First-principles data

Cs<sub>2</sub>SSb<sub>2</sub>SeTe<sub>2</sub> (P1, no. 1) was studied in PET-MAD-S 1.6 (machine-learned potential), where its maximum zone-centre phonon frequency ω<sub>max</sub> of the modelled cell equals 316.7 cm⁻¹.
Within HSE06+D3, Cl<sub>2</sub>SSeY<sub>2</sub> (Pmm2, no. 25) is found to have a maximum zone-centre phonon frequency ω<sub>max</sub> of the modelled cell of 277.6 cm⁻¹ and an energy of mixing ΔE<sub>mix</sub> (reference states: YSCl and YSeCl, both in space group Pmmn) of 10.56 meV atom⁻¹.
Ca3GaO (Pm-3m) was studied in MACE-MPA-0 (machine-learned potential), where its maximum zone-centre phonon frequency ω<sub>max</sub> of the modelled cell equals 309.9 cm⁻¹.
Hg<sub>3</sub>STe<sub>2</sub> (Cc, no. 9) was studied in r²SCAN, where its maximum zone-centre phonon frequency ω<sub>max</sub> of the modelled cell equals 240.8 cm⁻¹.
Within HSE06, Be<sub>2</sub>Se<sub>3</sub>TeZn<sub>2</sub> (C2, no. 5) is found to have a maximum zone-centre phonon frequency ω<sub>max</sub> of the modelled cell of 505.1 cm⁻¹ and an energy of mixing ΔE<sub>mix</sub> (reference states: BeZnTe<sub>2</sub> and BeZnSe<sub>2</sub>, both in space group I-42d) of 19.02 meV atom⁻¹.
Al<sub>3</sub>Ga<sub>5</sub>O<sub>20</sub>Si<sub>4</sub> (P1, no. 1) was studied in r²SCAN, where its maximum zone-centre phonon frequency ω<sub>max</sub> of the modelled cell equals 1085 cm⁻¹ and its energy of mixing ΔE<sub>mix</sub> (reference states: Al<sub>2</sub>SiO<sub>5</sub> and Ga<sub>2</sub>SiO<sub>5</sub>, both in space group Pnnm) equals 4.258 meV atom⁻¹.
Within HSE06, N<sub>2</sub>SrZr (R-3m, no. 166) is found to have a maximum zone-centre phonon frequency ω<sub>max</sub> of the modelled cell of 608.2 cm⁻¹.
Within rVV10, AuPSSe (P1, no. 1) is found to have a maximum zone-centre phonon frequency ω<sub>max</sub> of the modelled cell of 517.9 cm⁻¹ and an energy of mixing ΔE<sub>mix</sub> (reference states: AuPS<sub>2</sub> and AuPSe<sub>2</sub>, both in space group Pm) of 1.396 meV atom⁻¹.